crystal	symmetry	method	result
C2H6CsNO4S2	P21/c	r²SCAN+rVV10 shifted to the HSE06 gap	refractive index at 589 nm (at 3° from c) 1.59; refractive index at 589 nm (along b) 1.61; refractive index at 589 nm (nearly perpendicular to the bc plane) 1.64
rubidium manganese neptunium bromide RbMnNpBr<sub>6</sub>	P-31c	HSE06	calculated least direct gap 3.83 eV
NbMnCoRu	F-43m	r2SCAN	wavelength (dip in reflectance) 580 nm; reflectance (dip in reflectance) 54 %
lanthanum titanium tantalum oxide LaTiTaO<sub>6</sub>	C2	r2SCAN	formation energy -3.5 eV per atom